Computed values

When Mg4ZnHgAs4 [P3m1] (-3% uniaxial strain along [0001]) is calculated with HSE06 hybrid DFT, the volume is 21 Å³/atom.
We ran r2SCAN meta-GGA on ordered Li₃As₀.₅Sb₀.₅ [P6̄m2] and found that its lowest optical phonon at the zone centre (negative if imaginary) is 70.08 cm⁻¹.
We ran DFT (PBEsol) on Ir₃PtSi₄Zr₂ [P4̄m2] and found that its volume is 16 Å³/atom.
When L21 Ag₂InPr is calculated with r2SCAN meta-GGA (remark: not the ground state; doubtful: the run may have ended in a false, metastable or unconverged electronic or spin state), the density of states within about 0.2 eV of the Fermi level is 2.726 states/eV per atom, the mean Fermi velocity is 1.014 10⁵ m/s, the spin polarisation near the Fermi level is 83.99 % and the largest spin moment on one atom is 1.997 μB.
When Fe₂La₉Sn₃ [P3̄m1] is calculated with SG4, the density of states within about 0.4 eV of the Fermi level is 0.774 states/eV per atom.
When Mg₂PbSe₂SnTe₂ [P3m1] (-1% biaxial strain in the (0001) plane) is calculated with HSE06+BSE, the median energy of the optical transitions is 3.710 eV.
We ran rSCAN on Al₂InPo₄Tl [P4/nbm] (remark: doubtful: it includes the strain energy of another functional's geometry) and found that its energy relative to the I422 order is 0.242 meV/atom.
We ran PET-OMat-S (machine-learned potential) on K2SCl4Br2 [I4/mmm] and found that its lowest optical phonon at the zone centre (negative if imaginary) is -33.69 cm⁻¹.
We ran r2SCAN meta-GGA on Na2Sb2SeS3 [R-3m] and found that its volume is 23 Å³/atom.
We ran r2SCAN+D3(BJ) on NbW3S7Se [P3m1] (-0.75% biaxial strain in the (0001) plane) and found that its lattice constant a is 3.202 Å, its lattice constant c is 24.77 Å, its density is 7.154 g/cm³, its mean distance to the nearest neighbour is 2.426 Å, its shortest distance from S to its first shell of neighbours is 2.402 Å and its longest distance from S to its first shell of neighbours is 2.442 Å.
When S₂Se₂VZr [P3̄m1] (at 1 GPa) is calculated with revTPSS, the largest spin moment on one atom is 1.163 μB.
When C₃Ge₆Si₅ [Cm] (-1% uniaxial strain along [001]) is calculated with GFN1-xTB (tight binding), the computed band gap is 0.0 eV.
When Ca₂O₆SnTi [Fm3̄m] (on the lattice of Pb2TiSnO6) is calculated with r2SCAN+rVV10, the hole mass (harmonic mean over directions) is 1.151 m_e.
We ran DFT (PBEsol) on Ag₂Au₄Y [I4/mmm] and found that its density of states within about 0.2 eV of the Fermi level is 0.532 states/eV per atom.
When Ca₂EuSn₄ [Immm] is calculated with DFT (PBEsol), the volume is 30 Å³/atom.
We ran EAM (force field) on MgPt₂ [Fd3̄m] and found that its volume is 17 Å³/atom.